Simulation summary

Formula & Symmetry & Case & Theory & Remark & Result \\
\hline
monoclinic hafnium oxide & P2_1/c, No. 14 & pair made of a C-on-O substitution and a Ca-on-Hf substitution (CO–CaHf), global-minimum configuration found for each charge state & r²SCAN & the supercell may bias an open shell's anisotropy; not checked against measurements & lowest principal value of the force dipole tensor at defect charge q = 0 (positive when it dilates the crystal) 8.0 eV; P2 (q = 0), elastic dipole tensor eigenvalue with P1 ≤ P2 ≤ P3 (positive for expansion) 11.5 eV; elastic dipole tensor, max. principal value (q = 0, > 0 for expansion) 21.2 eV \\
monoclinic zirconia & P2_1/c, No. 14 & pair made of a Ga-on-Zr substitution and an O vacancy defect (GaZr–VO), global-minimum configuration found for each charge state & DD-r2SCAN & the supercell may bias an open shell's anisotropy; not checked against measurements & lowest eigenvalue of the elastic dipole tensor in charge state +2, with the Fermi level at the VBM (positive for lattice expansion) -10.7 eV; intermediate principal component of the defect elastic dipole in charge state +2, Fermi energy at the valence-band maximum, positive for a defect that expands the host -3.8 eV; largest principal value of the elastic dipole tensor in charge state +2 with the Fermi level at the VBM (positive for lattice expansion) 2.9 eV \\
wurtzite aluminum nitride & - & pair made of a Ca-on-Al substitution and a Ca-on-Al substitution (CaAl–CaAl), global-minimum configuration found for each charge state & r²SCAN & not checked against measurements & lowest eigenvalue of the elastic dipole tensor in charge state -1, with the Fermi level at the VBM (positive for lattice expansion) 18.1 eV; intermediate principal component of the defect elastic dipole in charge state -1, Fermi energy at the valence-band maximum, positive for a defect that expands the host 39.9 eV; largest principal value of the elastic dipole tensor in charge state -1 with the Fermi level at the VBM (positive for lattice expansion) 41.1 eV \\
wurtzite gallium nitride & - & pair made of a Mg-on-Ga substitution and a S-on-N substitution (MgGa–SN), global-minimum configuration found for each charge state & DD-r2SCAN & not checked against measurements & lowest principal value of the force dipole tensor at defect charge q = 0 (positive when it dilates the crystal) 15.5 eV; P2 (q = 0), elastic dipole tensor eigenvalue with P1 ≤ P2 ≤ P3 (positive for expansion) 19.9 eV; elastic dipole tensor, max. principal value (q = 0, > 0 for expansion) 19.9 eV \\
zinc-blende ZnS & F-43m & Ni on Zn's site, in its lowest form at each charge & HSE & not checked against measurements & lowest principal value of the force dipole tensor at defect charge q = 0 (positive when it dilates the crystal) -1.7 eV; P2 (q = 0), elastic dipole tensor eigenvalue with P1 ≤ P2 ≤ P3 (positive for expansion) -1.7 eV; elastic dipole tensor, max. principal value (q = 0, > 0 for expansion) 0.7 eV \\
β-Ga2O3 & C2/m & Zn on Ga's site next to a vacancy of O, in its lowest form at each charge & r²SCAN & not checked against measurements & lowest eigenvalue of the elastic dipole tensor in charge state -1, with the Fermi level at the VBM (positive for lattice expansion) -6.4 eV; intermediate principal component of the defect elastic dipole in charge state -1, Fermi energy at the valence-band maximum, positive for a defect that expands the host 1.4 eV; largest principal value of the elastic dipole tensor in charge state -1 with the Fermi level at the VBM (positive for lattice expansion) 2.7 eV \\
hexagonal lanthanum oxide & P-3m1, No. 164 & pair made of an Y-on-La substitution and an O self-interstitial (Y_La–O_i), global-minimum configuration found for each charge state & DD-r2SCAN & not checked against measurements & lowest eigenvalue of the elastic dipole tensor in charge state -2, with the Fermi level at the VBM (positive for lattice expansion) 10.3 eV; intermediate principal component of the defect elastic dipole in charge state -2, Fermi energy at the valence-band maximum, positive for a defect that expands the host 12.1 eV; largest principal value of the elastic dipole tensor in charge state -2 with the Fermi level at the VBM (positive for lattice expansion) 16.0 eV \\
3C-silicon carbide & F-43m, No. 216 & pair made of a N-on-C substitution and a Si vacancy defect (NC–VSi), global-minimum configuration found for each charge state & DD-r2SCAN & the spin is unsure; not checked against measurements & lowest eigenvalue of the elastic dipole tensor in charge state -1, with the Fermi level at the VBM (positive for lattice expansion) -4.0 eV; intermediate principal component of the defect elastic dipole in charge state -1, Fermi energy at the valence-band maximum, positive for a defect that expands the host -4.0 eV; largest principal value of the elastic dipole tensor in charge state -1 with the Fermi level at the VBM (positive for lattice expansion) 6.8 eV \\
CaF2 & Fm-3m & interstitial Cu, in the lowest form on its migration path & HSE & a rival form or path lies close; the supercell may bias an open shell's anisotropy; not checked against measurements & lowest eigenvalue of the elastic dipole tensor in charge state +2, with the Fermi level at the VBM (positive for lattice expansion) 8.6 eV; intermediate principal component of the defect elastic dipole in charge state +2, Fermi energy at the valence-band maximum, positive for a defect that expands the host 11.0 eV; largest principal value of the elastic dipole tensor in charge state +2 with the Fermi level at the VBM (positive for lattice expansion) 13.6 eV \\
zinc-blende GaAs & F-43m & Mg on Ga's site next to interstitial Li, in its lowest form at each charge & HSE & - & lowest principal value of the force dipole tensor at defect charge q = 0 (positive when it dilates the crystal) 5.6 eV; P2 (q = 0), elastic dipole tensor eigenvalue with P1 ≤ P2 ≤ P3 (positive for expansion) 6.8 eV; elastic dipole tensor, max. principal value (q = 0, > 0 for expansion) 6.9 eV \\
HZO & Pc, No. 7 & pair made of an Al-on-Zr substitution and an Y-on-Hf substitution (AlZr–YHf), ordered alloy, lowest-energy configuration for each charge state & HSE & not checked against measurements & lowest principal value of the force dipole tensor at defect charge q = 0 (positive when it dilates the crystal) 4.2 eV; P2 (q = 0), elastic dipole tensor eigenvalue with P1 ≤ P2 ≤ P3 (positive for expansion) 11.0 eV; elastic dipole tensor, max. principal value (q = 0, > 0 for expansion) 11.7 eV \\
cubic BAs & F-43m & Be on B's site next to Si on B's site, in its lowest form at each charge & DD-r2SCAN & not checked against measurements & lowest principal value of the force dipole tensor at defect charge q = 0 (positive when it dilates the crystal) 16.2 eV; P2 (q = 0), elastic dipole tensor eigenvalue with P1 ≤ P2 ≤ P3 (positive for expansion) 17.6 eV; elastic dipole tensor, max. principal value (q = 0, > 0 for expansion) 17.8 eV \\
alpha-quartz germanium dioxide & - & Cl interstitial (Cl_i), lowest-energy state along the hop path & HSE & a rival form or path lies close; not checked against measurements & lowest eigenvalue of the elastic dipole tensor in charge state -1, with the Fermi level at the VBM (positive for lattice expansion) 5.2 eV; intermediate principal component of the defect elastic dipole in charge state -1, Fermi energy at the valence-band maximum, positive for a defect that expands the host 7.4 eV; largest principal value of the elastic dipole tensor in charge state -1 with the Fermi level at the VBM (positive for lattice expansion) 9.8 eV \\
α-Al2O3 & R-3c & C on Al's site next to C on O's site, in its lowest form at each charge & HSE & the supercell may bias an open shell's anisotropy; not checked against measurements & lowest principal value of the force dipole tensor at defect charge q = 0 (positive when it dilates the crystal) -2.0 eV; P2 (q = 0), elastic dipole tensor eigenvalue with P1 ≤ P2 ≤ P3 (positive for expansion) 2.1 eV; elastic dipole tensor, max. principal value (q = 0, > 0 for expansion) 13.7 eV \\
diamond cubic silicon & Fd-3m, No. 227 & pair made of substitutional In and substitutional Pt (InSi–PtSi), global-minimum configuration found for each charge state & DD-r2SCAN & the spin is unsure & lowest eigenvalue of the elastic dipole tensor in charge state -1, with the Fermi level at the VBM (positive for lattice expansion) -1.4 eV; intermediate principal component of the defect elastic dipole in charge state -1, Fermi energy at the valence-band maximum, positive for a defect that expands the host 1.3 eV; largest principal value of the elastic dipole tensor in charge state -1 with the Fermi level at the VBM (positive for lattice expansion) 17.2 eV \\
wurtzite zinc oxide & - & pair made of an Ag-on-Zn substitution and a Zn vacancy defect (AgZn–VZn), global-minimum configuration found for each charge state & HSE & not checked against measurements & lowest eigenvalue of the elastic dipole tensor in charge state -1, with the Fermi level at the VBM (positive for lattice expansion) -3.2 eV; intermediate principal component of the defect elastic dipole in charge state -1, Fermi energy at the valence-band maximum, positive for a defect that expands the host 4.6 eV; largest principal value of the elastic dipole tensor in charge state -1 with the Fermi level at the VBM (positive for lattice expansion) 6.4 eV \\
quartz (silica) & P3_221, No. 154 & pair made of an Al-on-Si substitution and a C-on-Si substitution (AlSi–CSi), global-minimum configuration found for each charge state & DD-r2SCAN & the supercell may bias an open shell's anisotropy; not checked against measurements & lowest principal value of the force dipole tensor at defect charge q = 0 (positive when it dilates the crystal) -5.5 eV; P2 (q = 0), elastic dipole tensor eigenvalue with P1 ≤ P2 ≤ P3 (positive for expansion) -2.3 eV; elastic dipole tensor, max. principal value (q = 0, > 0 for expansion) 7.9 eV \\